Simulation summary

crystal, system, functional, remark, CBM depth below vacuum [eV]
WMoSe3Te, "two-dimensional structure, -0.75% in-plane uniaxial strain perpendicular to the shortest lattice vector", HSE06@PBE, doubtful, 3.57